HfOS (hafnium oxysulfide) in P2₁3 was studied in r2SCAN (remark: signs depend on the cell's orientation), where its piezoelectric constant e14 equals -0.62 C/m2. Within r²SCAN+rVV10 and r²SCAN, BiSnBS₄ in P2₁ (remark: signs depend on the cell's orientation) is found to have a piezoelectric constant e34 of -0.02 C/m2 and a piezoelectric constant e36 of -0.01 C/m2. ScGaMoO6 in P42nm was studied in r2SCAN (remark: signs depend on the cell's orientation), where its piezoelectric constant e15 equals 1.25 C/m2, its piezoelectric constant e31 equals 0.95 C/m2 and its piezoelectric constant e33 equals 0.49 C/m2. Ba(AsF₆)₂ (barium hexafluoroarsenate) in P1 was studied in r²SCAN+rVV10 and r²SCAN (remark: signs depend on the cell's orientation), where its piezoelectric constant e21 equals -0.06 C/m2, its piezoelectric constant e22 equals 0.13 C/m2, its piezoelectric constant e23 equals 0.00 C/m2, its piezoelectric constant e24 equals 0.01 C/m2, its piezoelectric constant e25 equals -0.02 C/m2 and its piezoelectric constant e26 equals 0.00 C/m2. Within r2SCAN, SrAu₂F₈ in I422 (remark: signs depend on the cell's orientation) is found to have a piezoelectric constant e14 of 0.01 C/m2. Within r2SCAN, Na₁₀Be₄Si₄O₁₇ in P-43m (remark: signs depend on the cell's orientation) is found to have a piezoelectric constant e14 of 0.27 C/m2. Within r²SCAN+rVV10 and r²SCAN, AgAlGeTe4 in I-4 (remark: signs depend on the cell's orientation) is found to have a piezoelectric constant e14 of 0.03 C/m2, a piezoelectric constant e15 of 0.07 C/m2, a piezoelectric constant e31 of 0.10 C/m2 and a piezoelectric constant e36 of 0.08 C/m2. InSnVF₆ in P1 was studied in r²SCAN+U+rVV10 and HSE06 (remark: signs depend on the cell's orientation), where its piezoelectric constant e21 equals -0.01 C/m2, its piezoelectric constant e22 equals -0.24 C/m2, its piezoelectric constant e23 equals 0.04 C/m2, its piezoelectric constant e24 equals 0.00 C/m2, its piezoelectric constant e25 equals 0.26 C/m2 and its piezoelectric constant e26 equals 0.19 C/m2. Sr3Co2TaO9 in C2 was studied in r²SCAN+U and HSE06 (remark: signs depend on the cell's orientation), where its piezoelectric constant e14 equals -1.00 C/m2, its piezoelectric constant e16 equals -2.49 C/m2, its piezoelectric constant e21 equals 0.10 C/m2, its piezoelectric constant e22 equals -0.12 C/m2, its piezoelectric constant e23 equals 0.23 C/m2 and its piezoelectric constant e25 equals 0.32 C/m2. NaBrO3 in P213 was studied in r2SCAN (remark: signs depend on the cell's orientation), where its piezoelectric constant e14 equals -0.03 C/m2. Ag₂MnSiS₄ in I-42m was studied in r²SCAN and HSE06 (remark: signs depend on the cell's orientation), where its piezoelectric constant e14 equals -0.24 C/m2 and its piezoelectric constant e36 equals -0.29 C/m2. Within r2SCAN, ferroelectric tin hexathiohypodiphosphate (remark: signs depend on the cell's orientation) is found to have a piezoelectric constant e11 of -0.93 C/m2, a piezoelectric constant e12 of -0.79 C/m2, a piezoelectric constant e13 of -0.53 C/m2, a piezoelectric constant e15 of 0.72 C/m2, a piezoelectric constant e24 of 0.35 C/m2 and a piezoelectric constant e26 of -0.40 C/m2.